First-principles data

At the r²SCAN level, a (12-32)-oriented AlNdO$_3$ perovskite surface (space group R-3c) shows a surface energy of 1.66 J/m².

According to r2SCAN+rVV10, the (031) surface of Ag13Cu4Te3I15 (space group Pmm2) has a surface energy of 0.20 J/m².

At the DD-RSH-CAM level, MgCa$_3$Li$_6$P$_2$N$_8$ (space group Pm) shows a calculated band gap of 4.09 eV.

At the r2SCAN+D4 level, Cu$_2$BiSbS$_4$ (space group Cm) shows a formation energy of -0.32 eV per atom.